Computed values

## amorphous InGaZnO4, O atom (of a hydroxyl; neighbours Ga at 2.02 Å (which has 5 O), Ga at 2.08 Å (4 O), Zn at 2.10 Å (5 O); H at 0.971 Å; 0.97 Å from the defect) at an O vacancy holding two H (charge +2; as one H on metal and a hydroxyl; the missing O was bonded to 1 In and 2 Ga; nearest metals Ga at 1.9 Å, Ga at 2.1 Å, In at 2.3 Å, Zn at 2.9 Å and Zn at 3.1 Å)
LAK on r2SCAN geometries results
remark: such values missed their lab check; a learned potential made the glass; includes a lasting rearrangement of the glass
nuclear quadrupole coupling constant C_Q of ¹⁷O: -6.35 MHz
EFG asymmetry parameter η: 0.28